Computed values

We ran diffusion Monte Carlo on cohesion (with LDA's fixed nodes, against r²SCAN) on BN (P63/mmc) and found that its DMC correction to E_coh is -0.07 eV per atom.
When rutile-type ZrO2 is calculated with diffusion Monte Carlo on cohesion (with LDA's fixed nodes, against r²SCAN+rVV10), the DMC correction to E_coh is -0.02 eV per atom.
When SiBr4 (Pbcn) is calculated with diffusion Monte Carlo on cohesion (with LDA's fixed nodes, against r²SCAN), the DMC correction to E_coh is 0.10 eV per atom.
When Be4ScC2N (R3m) is calculated with diffusion Monte Carlo on cohesion (with LDA's fixed nodes, against r²SCAN), the DMC correction to E_coh is -0.26 eV per atom.
We ran diffusion Monte Carlo on cohesion (with LDA's fixed nodes, against r²SCAN) on AlBe2F7 (R-3) and found that its DMC correction to E_coh is -0.04 eV per atom.
We ran diffusion Monte Carlo on cohesion (with LDA's fixed nodes, against r²SCAN) on ordered Ba0.5Sr0.5Br2 (P21/m) and found that its DMC correction to E_coh is 0.12 eV per atom.
When Be4SiN4 (Pmma) is calculated with diffusion Monte Carlo on cohesion (with LDA's fixed nodes, against r²SCAN), the DMC correction to E_coh is -0.17 eV per atom.
When AlSCl7 (Pc) is calculated with diffusion Monte Carlo on cohesion (with LDA's fixed nodes, against r²SCAN+rVV10), the DMC correction to E_coh is -0.08 eV per atom.
We ran diffusion Monte Carlo on cohesion (with LDA's fixed nodes, against r²SCAN) on SrCsI3 (Cmcm) and found that its DMC correction to E_coh is 0.18 eV per atom.
We ran diffusion Monte Carlo on cohesion (with LDA's fixed nodes, against r²SCAN) on BeB2 (F-43m) and found that its DMC correction to E_coh is -0.31 eV per atom.
When Be2CaP2 (P-3m1) is calculated with diffusion Monte Carlo on cohesion (with LDA's fixed nodes, against r²SCAN), the DMC correction to E_coh is -0.28 eV per atom.
When ZrOTe (P4/nmm) is calculated with diffusion Monte Carlo on cohesion (with LDA's fixed nodes, against r²SCAN+rVV10), the DMC correction to E_coh is -0.04 eV per atom.
When SbSI (Pnma) is calculated with diffusion Monte Carlo on cohesion (with LDA's fixed nodes, against r²SCAN), the DMC correction to E_coh is 0.06 eV per atom.
When NaCl-type BaO is calculated with diffusion Monte Carlo on cohesion (with LDA's fixed nodes, against r²SCAN), the DMC correction to E_coh is -0.08 eV per atom.
We ran diffusion Monte Carlo on cohesion (with LDA's fixed nodes, against r²SCAN) on pyrite-type MgTe2 and found that its DMC correction to E_coh is 0.06 eV per atom.
We ran diffusion Monte Carlo on cohesion (with LDA's fixed nodes, against r²SCAN) on Cs2C2 (P-62m) and found that its DMC correction to E_coh is 0.12 eV per atom.
We ran diffusion Monte Carlo on cohesion (with LDA's fixed nodes, against r²SCAN) on Ba3(BO3)2 (R-3c) and found that its DMC correction to E_coh is -0.11 eV per atom.
When C3S2 (Cmce) is calculated with diffusion Monte Carlo on cohesion (with LDA's fixed nodes, against r²SCAN+rVV10), the DMC correction to E_coh is -0.15 eV per atom.
We ran diffusion Monte Carlo on cohesion (with LDA's fixed nodes, against r²SCAN) on CaO and found that its DMC correction to E_coh is -0.19 eV per atom.
We ran diffusion Monte Carlo on cohesion (with LDA's fixed nodes, against r²SCAN+rVV10) on rock-salt CaTe (Fm-3m) and found that its DMC correction to E_coh is -0.24 eV per atom.
When AlB3C3 (Pnma) is calculated with diffusion Monte Carlo on cohesion (with LDA's fixed nodes, against r²SCAN), the DMC correction to E_coh is -0.08 eV per atom.
We ran diffusion Monte Carlo on cohesion (with LDA's fixed nodes, against r²SCAN+rVV10) on SbB2O3F3 (Cm) and found that its DMC correction to E_coh is -0.13 eV per atom.
We ran diffusion Monte Carlo on cohesion (with LDA's fixed nodes, against r²SCAN) on MgB4 (Pnma) and found that its DMC correction to E_coh is -0.19 eV per atom.
We ran diffusion Monte Carlo on cohesion (with LDA's fixed nodes, against r²SCAN+rVV10) on MgSO4 (Cmcm) and found that its DMC correction to E_coh is -0.15 eV per atom.